| crystal | system | theory | remark | electron Schottky barrier height with polarization pointing away from the interface [eV] | electron barrier height for polarization directed toward the interface [eV] | Schottky barrier for holes ΦBp (P away from the contact) [eV] | Φp (P pointing toward the interface) [eV] |
|---|---|---|---|---|---|---|---|
| a shorted capacitor of polar (Pca21) ZrO2 (001) between Mo(110) electrodes | 6 cation planes thick, bcc Mo strained to fit the film, abrupt single-domain model, polarization counted from cubic fluorite | PBEsol with a finer k-mesh on r2SCAN+rVV10 geometries | the same calculation in HSE06 missed its lab check; the film is so thin that its interfaces distort its middle | 1.18 | 1.10 | 2.70 | 2.79 |
| a shorted capacitor of tetragonal (P4mm) PbTiO3 (001) between Ru-ended RuAl(001) electrodes | 17 cation planes thick, ending in PbO, CsCl-type RuAl strained to fit the film, abrupt single-domain model | r2SCAN+rVV10 | the same calculation in HSE06 missed its lab check; the electrode is strained by up to 8.0% | 0.40 | 0.59 | 1.66 | 1.47 |
| Cu(111)/wz-Al0.86Sc0.14N(0001)/Cu(111) heterostructure under short-circuit conditions | 8 cation planes thick, ordered alloy with zigzag chains of the rarer cation, fcc Cu strained to fit the film, abrupt single-domain model | LDA on r2SCAN+rVV10 geometries | the same calculation in HSE06 missed its lab check | 1.71 | 1.57 | 1.58 | 1.72 |
| a shorted capacitor of polar (Pca21) Hf0.5Zr0.5O2 (001) between W(110) electrodes | 8 cation planes thick, ordered alloy, bcc W strained to fit the film, abrupt single-domain model, polarization counted from cubic fluorite, with 1/6 O added for each outermost cation at its top interface, polarized away from the top interface | HSE06 band edges on the r2SCAN+rVV10 line-up | this method missed its lab check | 2.04 | 2.31 | 3.73 | 3.45 |
| wurtzite-structured AlN(0001) thin film with molybdenum-terminated MoN(0001) top and bottom electrodes shorted together | 8 cation planes thick, NiAs-type MoN strained to fit the film, abrupt single-domain model | LDA on r2SCAN+rVV10 geometries | the same calculation in HSE06 missed its lab check | 2.10 | 2.72 | 2.24 | 1.62 |
| short-circuited Al(001)/PbTiO3(001)/Al(001) capacitor with a tetragonal P4mm film | 17 cation planes thick, ending in TiO2, fcc Al strained to fit the film, abrupt single-domain model | HSE06 band edges on the r2SCAN+rVV10 line-up | this method missed its lab check; sensitive to the k-mesh; carriers spilled into the film in r2SCAN+rVV10, so barriers and fields reflect a pinned band edge, not the interface | 0.39 | 0.24 | 2.48 | 2.64 |
| a shorted capacitor of polar (Pca21) Hf0.5Zr0.5O2 (111) between Ru(0001) electrodes | 6 cation planes thick, ordered alloy, hcp Ru strained to fit the film, abrupt single-domain model, polarization counted from cubic fluorite, with Al in place of all the outermost cations and 1/2 O removed for each outermost cation at its top interface, polarized toward the top interface | r2SCAN+rVV10 | the same calculation in HSE06 missed its lab check | 1.80 | 1.81 | 2.82 | 2.81 |
| short-circuited Rh(001)/BaTiO3(001)/Rh(001) capacitor with a tetragonal P4mm film | 17 cation planes thick, ending in TiO2, fcc Rh strained to fit the film, abrupt single-domain model | HSE06 band edges on the r2SCAN+rVV10 line-up | this method missed its lab check; carriers spilled into the film in r2SCAN+rVV10, so barriers and fields reflect a pinned band edge, not the interface | 0.74 | 0.09 | 2.58 | 3.23 |
| Al(111)/wz-Al0.67Sc0.33N(0001)/Al(111) heterostructure under short-circuit conditions | 8 cation planes thick, ordered alloy with zigzag chains of the rarer cation, fcc Al strained to fit the film, abrupt single-domain model, with 1/3 N removed and 1/3 O added for each outermost cation at its top interface, polarized toward the top interface | HSE06 band edges on the r2SCAN+rVV10 line-up | this method missed its lab check; an electrode reconstructed | 1.26 | 0.78 | 2.88 | 3.36 |
| Au(111)/wz-AlN(0001)/Au(111) heterostructure under short-circuit conditions | 8 cation planes thick, fcc Au strained to fit the film, abrupt single-domain model | LDA on r2SCAN+rVV10 geometries | the same calculation in HSE06 missed its lab check; the electrode is strained by up to 6.6% | 3.65 | 2.59 | 0.64 | 1.70 |
| Pt(111)/wz-Al0.67Sc0.33N(0001)/Pt(111) heterostructure under short-circuit conditions | 8 cation planes thick, ordered alloy with zigzag chains of the rarer cation, fcc Pt strained to fit the film, single domain, with 1 N added for each outermost cation at its top interface, polarized toward the top interface | LDA on r2SCAN+rVV10 geometries | the same calculation in HSE06 missed its lab check | 1.42 | 1.41 | 1.28 | 1.29 |
| MFM capacitor at V = 0 (film: Pca21 Hf0.5Zr0.5O2 (001), both electrodes: Mo (110)) | 8 cation planes thick, ordered alloy, bcc Mo strained to fit the film, abrupt single-domain model, polarization counted from cubic fluorite, with 1/2 O added and 1/2 H added for each outermost cation at its top interface, polarized away from the top interface | LDA on r2SCAN+rVV10 geometries | the same calculation in HSE06 missed its lab check | 1.49 | 1.13 | 2.49 | 2.85 |
| a shorted capacitor of wurtzite Al0.67Sc0.33N (0001) between Ti-ended TiB2(0001) electrodes | 8 cation planes thick, ordered alloy with zigzag chains of the rarer cation, AlB2-type TiB2 strained to fit the film, abrupt single-domain model | PBEsol in Quantum ESPRESSO on r2SCAN+rVV10 geometries | the same calculation in HSE06 missed its lab check; the electrode is strained by up to 6.8%; sensitive to spin | 0.42 | 1.45 | 2.52 | 1.49 |
| short-circuited SrRuO3/BaTiO3/SrRuO3 (001) capacitor with a tetragonal P4mm film and SrO-terminated electrodes | 17 cation planes thick, ending in TiO2, at -2% biaxial strain, cubic perovskite SrRuO3 strained to fit the film, abrupt single-domain model | spin-polarized r2SCAN+rVV10 on geometries relaxed without spin | the same calculation in HSE06 missed its lab check; sensitive to spin; a band edge is near the Fermi level in r2SCAN+rVV10, so carriers may spill into the film | 1.16 | 0.06 | 1.11 | 2.20 |
| short-circuited Ir(001)/KNbO3(001)/Ir(001) capacitor with a tetragonal P4mm film | 17 cation planes thick, ending in NbO2, fcc Ir strained to fit the film, abrupt single-domain model | LDA on r2SCAN+rVV10 geometries | the same calculation in HSE06 missed its lab check; sensitive to the k-mesh; carriers spilled into the film in r2SCAN+rVV10, so barriers and fields reflect a pinned band edge, not the interface | 0.11 | -0.53 | 1.40 | 2.05 |
| shorted MIM structure with iridium-terminated IrAl(001) plates and a (001)-oriented P4mm BaTiO3 insulator | 16 cation planes thick, ending in TiO2 below and BaO above, CsCl-type IrAl strained to fit the film, abrupt single-domain model, polarized away from the top interface | spin-polarized r2SCAN+rVV10 on geometries relaxed without spin | the same calculation in HSE06 missed its lab check; the electrode is strained by up to 6.2%; carriers spilled into the film in r2SCAN+rVV10, so barriers and fields reflect a pinned band edge, not the interface | -0.21 | -0.11 | 2.44 | 2.34 |
| short-circuited Pt(001)/PbTiO3(001)/Pt(001) capacitor with a tetragonal P4mm film | 25 cation planes thick, ending in PbO, fcc Pt strained to fit the film, abrupt single-domain model | LDA on r2SCAN+rVV10 geometries | the same calculation in HSE06 missed its lab check | 1.00 | 0.66 | 0.63 | 0.98 |
| wurtzite Ga0.67Sc0.33N(0001) film sandwiched between N-terminated TiN(111) electrodes under short-circuit conditions | 8 cation planes thick, ordered alloy with zigzag chains of the rarer cation, rock-salt TiN strained to fit the film, abrupt single-domain model | PBEsol on r2SCAN+rVV10 geometries | the same calculation in HSE06 missed its lab check | 2.48 | 1.93 | 0.53 | 1.07 |
| RhAl(110)/Pca2_1-HfO2(001)/RhAl(110) heterostructure under short-circuit boundary conditions | 8 cation planes thick, CsCl-type RhAl strained to fit the film, abrupt single-domain model, polarization counted from cubic fluorite | TASK on r2SCAN+rVV10 geometries | the same calculation in HSE06 missed its lab check | 2.52 | 2.95 | 3.36 | 2.92 |
| short-circuited TaC(111)/Pca2_1-ZrO2(001)/TaC(111) heterostructure with each electrode terminated by its C plane | 8 cation planes thick, rock-salt TaC strained to fit the film, abrupt single-domain model, polarization counted from cubic fluorite | LDA on r2SCAN+rVV10 geometries | the same calculation in HSE06 missed its lab check; an electrode reconstructed | 1.71 | 1.73 | 2.15 | 2.13 |
| short-circuited HfN(111)/Pca2_1-ZrO2(001)/HfN(111) heterostructure with each electrode terminated by its Hf plane | 8 cation planes thick, rock-salt HfN strained to fit the film, abrupt single-domain model, polarization counted from cubic fluorite | r2SCAN+rVV10 | the same calculation in HSE06 missed its lab check; a band edge is near the Fermi level in r2SCAN+rVV10, so carriers may spill into the film | 0.91 | 0.17 | 3.52 | 4.25 |
| a shorted capacitor of polar (Pca21) ZrO2 (001) between W(110) electrodes | 6 cation planes thick, bcc W strained to fit the film, abrupt single-domain model, polarization counted from cubic fluorite | LDA on r2SCAN+rVV10 geometries | the same calculation in HSE06 missed its lab check; the film is so thin that its interfaces distort its middle | 1.28 | 1.41 | 2.57 | 2.44 |
| short-circuited SrRuO3/PbTiO3/SrRuO3 (001) capacitor with a tetragonal P4mm film and SrO-terminated electrodes | 9 cation planes thick, ending in TiO2, cubic perovskite SrRuO3 strained to fit the film, abrupt single-domain model, polarity named as it started | HSE06 band edges on the r2SCAN+rVV10 line-up | this method missed its lab check; the film is so thin that its interfaces distort its middle; the film lost most of its polarization as it relaxed; sensitive to spin | 1.24 | 1.21 | 1.48 | 1.51 |
| a shorted capacitor of wurtzite Al0.67Sc0.33N (0001) between Ir(110) electrodes | 8 cation planes thick, ordered alloy with zigzag chains of the rarer cation, fcc Ir strained to fit the film, abrupt single-domain model | LDA on r2SCAN+rVV10 geometries | the same calculation in HSE06 missed its lab check | 1.45 | 0.87 | 1.15 | 1.73 |